r2SCAN molecular dynamics run on ordered In0.5Ga0.5As, As primary knock-on atom (PKA), ZB with CuAu ordering, 2 Ga + 2 In nearest neighbours, 144-atom cell, 0 K, PKA direction [1 -0.47 -0.69], 56° off the nearest-neighbour bond, straight-line miss distance 1.2 Å at the In atom 4.8 Å ahead, single run at 13.1 eV finished: potential energy relative to the perfect crystal at 61.86 fs = 7.95 eV, potential energy relative to the perfect crystal at 89.78 fs = 8.59 eV, potential energy relative to the perfect crystal at 136.16 fs = 10.02 eV, potential energy relative to the perfect crystal at 203.66 fs = 9.29 eV, potential energy relative to the perfect crystal at 300.84 fs = 10.05 eV, potential energy relative to the perfect crystal at 450.84 fs = 9.13 eV
PBEsol on r2SCAN geometries run on aluminum antimonide (AlSb) (space group No. 216), Al primary knock-on atom (PKA), one 9.95 eV recoil event along [-1 1 0.2] in a 144-atom cell at 0 K, 4-fold coordinated by Sb, launched 43° from the vector to a bonded neighbour, initial line of flight passing 0.6 Å from the Al atom 4.3 Å ahead (remark: not checked against measurements) finished: highest potential energy of any trajectory frame, referenced to the ideal crystal = 6.97 eV
RPBE on r2SCAN geometries run on tungsten diselenide (WSe2), Se primary knock-on atom (PKA), 2H polytype, 3-fold W-coordinated, 150-atom supercell at 0 K, r2SCAN+rVV10 lattice constants, recoil along [-1 0.04 0.96 0.42], 4° from the nearest bond direction, impact parameter 0.2 Å to the W atom 2.5 Å ahead, single trajectory at a 35.7 eV recoil (remark: not checked against measurements) finished: highest potential energy of any trajectory frame, referenced to the ideal crystal = 25.66 eV
r2SCAN molecular dynamics run on disilicon dinitride oxide (Si2N2O), Si primary knock-on atom (PKA), sinoite structure (c < b < a), 3 N and 1 O neighbours, 200-atom cell, 0 K, knock-on about 3° from [010], 31° from a bonded-neighbour direction, line of flight 0.9 Å from the N atom 1.5 Å ahead, one 51.4 eV recoil event finished: potential energy relative to the perfect crystal at 415.72 fs = 21.57 eV, potential energy relative to the perfect crystal at 622.09 fs = 18.33 eV
RPBE on r2SCAN geometries run on silica (SiO2), O primary knock-on atom (PKA), α-quartz type, 2-fold Si coordination, 180 atoms per supercell, 0 K, a single 51.4 eV knock-on event about 3° off the compression direction of one of the atom's bonds, at 3° to the vector to a bonded atom and 71° to the c axis, aimed 0.1 Å wide of the Si atom 1.6 Å downrange (remark: not checked against measurements; the pseudopotentials are a few % off in the closest collision) finished: highest potential energy of any trajectory frame, referenced to the ideal crystal = 35.22 eV
r2SCAN molecular dynamics run on gallium nitride (GaN) (space group No. 186), N primary knock-on atom (PKA), wurtzite lattice, 4 Ga nearest neighbours, simulation cell of 192 atoms at 0 K, initial velocity at roughly 3° to [11-20] and 38° to the direction towards a bonded neighbour, along a line passing 0.2 Å from the N atom 3.2 Å in front, a single 15.7 eV recoil event finished: potential energy relative to the perfect crystal at 2.29 fs = 1.10 eV, potential energy relative to the perfect crystal at 3.83 fs = 3.03 eV, potential energy relative to the perfect crystal at 5.4 fs = 5.44 eV, potential energy relative to the perfect crystal at 7.96 fs = 6.97 eV, potential energy relative to the perfect crystal at 12.02 fs = 6.08 eV, potential energy relative to the perfect crystal at 17.34 fs = 9.06 eV
r2SCAN molecular dynamics run on indium phosphide (InP) (space group No. 216), In primary knock-on atom (PKA), one 15.7 eV recoil event along [0.27 -0.77 1] in a 144-atom cell at 0 K, 4-fold coordinated by P, launched 48° from the vector to a bonded neighbour, initial line of flight passing 1.0 Å from the In atom 4.0 Å ahead finished: potential energy relative to the perfect crystal at 73.48 fs = 8.34 eV, potential energy relative to the perfect crystal at 113.64 fs = 9.74 eV, potential energy relative to the perfect crystal at 169.66 fs = 11.45 eV, potential energy relative to the perfect crystal at 247.92 fs = 11.35 eV, potential energy relative to the perfect crystal at 373.36 fs = 9.39 eV, potential energy relative to the perfect crystal at 561.2 fs = 9.87 eV
HSE06 on r2SCAN geometries run on IGZO (InGaZnO4), O primary knock-on atom (PKA), layered, ordered Ga/Zn sites, lattice constants b < a < c, 2 Ga + 2 Zn neighbours, 182 atoms, T = 0 K, PKA direction [0.08 1 0.03], 40° from the nearest bond direction, impact parameter 0.6 Å on the O atom 3.2 Å along the path, single run with E_PKA = 17.2 eV (remark: not checked against measurements; may be off, as a trajectory didn't conserve energy well; may depend on the k-points and the cell's size) finished: highest potential energy of any trajectory frame, referenced to the ideal crystal = 13.60 eV
r2SCAN molecular dynamics run on AlAs (space group F-43m), recoiling Al atom, bonded to 4 As, 144-atom cell at 0 K, kicked about 3° off [110], 38° from pointing at a bonded neighbour, on a line that passes 0.2 Å from the Al atom 4.0 Å ahead, one trajectory after a recoil of 11.9 eV finished: potential energy relative to the perfect crystal at 407.79 fs = 8.00 eV, potential energy relative to the perfect crystal at 607.45 fs = 7.52 eV
RPBE on r2SCAN geometries run on aluminum fluoride (AlF3), F primary knock-on atom (PKA), α-AlF3 structure, struck atom bonded to 2 Al, 176-atom cell, T = 0 K, recoil about 3° off [-1010] and 78° off the nearest bond vector, passing 0.2 Å from the F atom 3.4 Å ahead, one 20.6 eV recoil run (remark: not checked against measurements) finished: highest potential energy of any trajectory frame, referenced to the ideal crystal = 14.01 eV